At the r2SCAN meta-GGA level, Ru3MoSc2 [Cmmm] shows an interband ε2 at 0.5 eV of 38, an interband ε2 at 0.75 eV of 35, an interband ε2 at 1 eV of 33, an interband ε2 at 1.25 eV of 29, an interband ε2 at 1.5 eV of 34 and an interband ε2 at 2 eV of 36. At the r2SCAN meta-GGA level, Al3V2Ti4C3 [C2/c] shows a C_abs/V of a small sphere in water (400–700 nm) of 13 μm²/μm³ and a C_abs/V of a small sphere in water (700–1350 nm) of 5.7 μm²/μm³. According to r²SCAN shifted to the HSE06 gap, Ti3Sm2Na2O10 [I4/mmm] has a RI at 589 nm (polarization ⊥ c) of 2.13 and a refractive index along the c axis at 589 nm of 2.17. At the r2SCAN meta-GGA level, Y2FeAl4Ge2 [I4/mmm] shows an Y 4d contribution to N(EF) in states per eV per Y atom of 0.55, a Fe 3d contribution to N(EF) in states per eV per Fe atom of 0.72, an Al 3p contribution to N(EF) in states per eV per Al atom of 0.20, a Ge 4s contribution to N(EF) in states per eV per Ge atom of 0.008 and a Ge 4p contribution to N(EF) in states per eV per Ge atom of 0.18. According to r²SCAN+U, Ni2Mn3Cr(PO4)6 [P1] has a cell volume per atom of 11.5 Å³/atom. At the r2SCAN meta-GGA level, Ti5Ta4W2 [P-1] shows an elastic constant C11 of 210 GPa, an elastic constant C12 of 116 GPa, an elastic constant C13 of 124 GPa, an elastic constant C22 of 230 GPa, an elastic constant C23 of 148 GPa and an elastic constant C33 of 239 GPa. At the r2SCAN meta-GGA level, NdCd [Pm-3m] shows a bulk modulus K of 52 GPa. At the r²SCAN+rVV10 level, CdTlGeBr5 [C2/c] shows a cell volume per atom of 33.0 Å³/atom. According to r2SCAN meta-GGA, Bi2BrF5 [Immm] has a Br quadrupolar coupling magnitude of 149 MHz and a max. NQR freq. (Br) of 75.8 MHz. According to r2SCAN meta-GGA, Ti3MoAu [Cmcm] has a DOS at the Fermi level of 0.67 per eV per atom. At the r²SCAN shifted to the HSE06 gap level, La5O10Se2Br3 [C2/m] shows an optical absorption edge at 1 μm⁻¹ (direct transitions only) of 5.18 eV, a calculated absorption onset relative to the band gap of 0.24 eV, an optical absorption edge at 10 μm⁻¹ (direct transitions only) of 5.25 eV, an α_direct at λ = 589 nm of 0.00 per μm and a limiting efficiency of a 0.5-micrometre-thick solar cell based on the direct absorption spectrum of 0.0 %. At the r2SCAN meta-GGA level, Ba2Pt6AlP [R-3m] shows a Ba 5d contribution to N(EF) in states per eV per Ba atom of 0.15, a Pt 5d contribution to N(EF) in states per eV per Pt atom of 0.33, an Al 3p contribution to N(EF) in states per eV per Al atom of 0.11 and a P 3p contribution to N(EF) in states per eV per P atom of 0.22. According to r²SCAN+rVV10 shifted to the HSE06 gap, AlBiTeCl4 [I-4] has a zero-frequency electronic refractive index of 2.19, an electronic dielectric constant of 4.79, an index of refraction at 589 nm of 2.33, a birefringence in the long-wavelength limit of 0.025, a Δn(589 nm) of 0.032 and an Abbe value of 11. At the r2SCAN meta-GGA level, AuCo2FeN [P4/mmm] shows an intensity reflection coefficient at 450 nm of 48 %, an intensity reflection coefficient at 550 nm of 50 %, an intensity reflection coefficient at 633 nm of 49 % and an intensity reflection coefficient at 650 nm of 49 %. At the r2SCAN meta-GGA level, Nb3AgO8 [Cm] shows a convex hull distance ΔE_hull of 72 meV atom⁻¹, a crystal binding energy relative to isolated atoms of 6.23 eV/atom and a theoretical density of 4.90 g/cm³. At the r2SCAN meta-GGA level, Pd8MgY3 [R3m] shows a main component Vzz of the EFG tensor at Mg of -0.25 ×10²¹ V/m², an electric field gradient asymmetry η at the magnesium nucleus of 0.00, a Mg quadrupolar coupling magnitude of 1.18 MHz and a max. NQR freq. (Mg) of 0.355 MHz.